At the PBE+D3(BJ) level, TiSnS₄ (P2/m) shows a calculated band gap of 0.00 eV.

According to DFT (PBE), As substituting for Se in CaY2Te2Se2 (P2/m) (1 in 8) has a calculated widest gap near the Fermi level of 0.308 eV and a calculated gap between filled and empty levels of 0.233 eV.

According to DFT (PBE), the (010) surface of Ta2AsP (Imm2) (3.4 Å film) has a surface energy of 1.75 J/m².

At the DFT (PBEsol) level, the ordered W₀.₂₅Mo₀.₇₅N (112̄0) surface (P6̄m2) (t_film = 5.7 Å) shows a calculated band gap of 0.00 eV.

At the DFT (PBE) level, a thin (001)-oriented layer of ZnPt (around 7 angstroms thick, outermost platinum swapped out for cadmium) (remark: doubtful) shows a density of states within about 0.2 eV of the Fermi level of 0.484 states/eV per atom.

At the SevenNet-l3i5 (machine-learned potential) level, YAl₃N₄ (Cmmm) shows a shear modulus (Hill average) of 80.57 GPa, a Young's modulus (Hill average) of 215.2 GPa, a Poisson's ratio (Hill average) of 0.336, a longitudinal speed of sound in a polycrystal of 8.336 km/s, a transverse speed of sound in a polycrystal of 4.146 km/s and an elastic Debye temperature of 642.9 K.

At the DFT (PBEsol) level, mercury at the scandium position in ordered Sc₀.₂₅In₀.₇₅N (Pm3̄m) (1 in every 4 substituted) shows a substitution energy of 7.00 eV.

At the DFT (PBE) level, a neutral antimony antisite on the magnesium site in SrMg₂Sb₂ (P3̄m1) (supercell size: 30 atoms, reference: pure elements) (remark: doubtful) shows a formation energy of 2.29 eV.

According to DFT (r2SCAN), the AlCu (101̄1) surface (R3̄m) (t_film = 7.2 Å) (remark: doubtful: it includes the strain energy of another functional's geometry) has a surface energy of 1.03 J/m².

According to SCAN, a (110) slab of silica (SiO₂) (C222₁) (t_film = 8.8 Å) has an electron affinity of 4.04 eV. Experimentally, SiO2 (phase not stated) has an electron affinity of 0.9 eV.

According to HSE06@PBE, the scheelite-type zirconium silicate (001) surface (t_film = 8.0 Å) has an ionization energy of 8.68 eV.

According to DFT (r2SCAN), a neutral Ge-on-Si antisite in Ge2SiC (P-4m2) (32-atom cell) has a density of states within about 0.4 eV of the Fermi level of 0.061 states/eV per atom.

At the DFT-LDA level, the (11-20) surface of SnSi3C4 (P3m1) (6.4 Å film) (remark: doubtful: it includes the strain energy of another functional's geometry) shows a surface energy of 2.44 J/m².

At the DFT (PBE) level, As substituting for Te in Cd2SeTe (P3m1) (1 in 9) (remark: doubtful: it includes the strain energy of another functional's geometry) shows a substitution energy of 1.57 eV.

According to DFT (PBE), ordered Cd₀.₆Zn₀.₄S₀.₆Te₀.₃Se₀.₁ (P1) has an electron effective mass of 0.11 electron masses.

At the PBE+D3(BJ) level, Sn2NBr (Pmn21) shows a lowest optical phonon at the zone centre (negative if imaginary) of 46.87 cm⁻¹.

At the DFT-LDA level, the (100) surface of Pd2SnGe (Pmn21) (5.3 Å film) shows a work function of 4.63 eV.

According to RPBE, a neutral cobalt antisite on the cerium site in CeCo₂Si₂ (I4/mmm) (supercell size: 25 atoms, reference: pure elements) (remark: doubtful: it includes the strain energy of another functional's geometry) has a formation energy of 3.14 eV.

According to DFT-LDA, the ordered PbZr₀.₅Ti₀.₅O₃ (010) surface (Amm2) (t_film = 16.0 Å) (remark: doubtful: it includes the strain energy of another functional's geometry) has a surface energy of 1.10 J/m².

According to DFT (r2SCAN), a neutral arsenic antisite on the germanium site in zinc germanium arsenide (ZnGeAs₂) (R3m) (supercell size: 28 atoms, reference: pure elements) (remark: doubtful: it includes the strain energy of another functional's geometry) has a formation energy of 0.85 eV.

According to PET-OMAD-S (machine-learned potential), the (11-20) surface of Cs2GeCS (P-6m2) (5.3 Å film) has a surface energy of -0.36 J/m².

According to DFT (PBE), a neutral molybdenum vacancy defect in HfMoC (Pnma) (24 atoms per supercell) has a mean outward shift of the defect site's first shell of neighbours of 0.101 Å and a largest shift of a host atom of 0.433 Å.

At the DFT-LDA level, a sheet of WSeTe (P63mc) (3 layers) (remark: doubtful) shows an electron affinity of 3.60 eV.

According to DFT (PBEsol), IrPtSi2 (P21/m) has a formation energy of -0.79 eV per atom.